Simulation summary

Crystal, Symmetry, Functional, Result
Al₂YLaO₆, R32, r2SCAN, density 5.95 g/cm³; energy above competing phases 32 meV/atom; cohesive energy 6.82 eV/atom
AsBrCl₄, F-43m, rev-vdW-DF2, density 2.10 g/cm³; states at Fermi level 2.346 per eV per atom
RhPdO₂, R-3m, r²SCAN+rVV10, density 8.42 g/cm³; energy above competing phases -11 meV/atom; cohesive energy 4.75 eV/atom; states at Fermi level 0.14 per eV per atom
Li4(BH4)(NH2)3, I213, r2SCAN, density 1.05 g/cm³; energy above competing phases 5 meV/atom; cohesive energy 3.30 eV/atom
YC, Pnma, r2SCAN, density 5.30 g/cm³; energy above competing phases 147 meV/atom; cohesive energy 6.18 eV/atom; states at Fermi level 0.42 per eV per atom
MgBa₂Cl₆, C2/m, r²SCAN+rVV10, density 3.66 g/cm³; energy above competing phases 35 meV/atom; cohesive energy 4.30 eV/atom
VSrHO₂, P4/mmm, r2SCAN, density 5.04 g/cm³; energy above competing phases -46 meV/atom; cohesive energy 5.18 eV/atom
MoH₂, Fm-3m, r2SCAN, density 7.67 g/cm³; cohesive energy 3.36 eV/atom; states at Fermi level 0.381 per eV per atom
LaSr₂N₂, P-3m1, r2SCAN, density 4.53 g/cm³; energy above competing phases 4 meV/atom; cohesive energy 4.43 eV/atom; states at Fermi level 0.17 per eV per atom
RaHgO2, R-3m, r²SCAN+rVV10, density 7.55 g/cm³; energy above competing phases -159 meV/atom; cohesive energy 3.72 eV/atom
RhSeBr, P6₃mc, optB86b-vdW, density 6.47 g/cm³; energy above competing phases 5 meV/atom
CaBr₂O₄, C2/m, r2SCAN, density 3.93 g/cm³; energy above competing phases 208 meV/atom; cohesive energy 3.10 eV/atom